Computed values

formula; symmetry; system; functional; result
Ta3CN2; Amm2; (010) surface, 9.1 Å film; rev-vdW-DF2; computed Eg 0.00 eV
HfNbS4; P2/m; free-standing 2D crystal, 2 layers; DFT (LDA); work function Φ 5.63 eV
sodium azide; C2/m; (100) surface, 14.8 Å film; HSE06@PBE; computed lowest direct bandgap 5.428 eV
In2GaAsSb2; P3m1; (11-20) surface, 4.4 Å film; DFT-HSE06; ionization potential 5.31 eV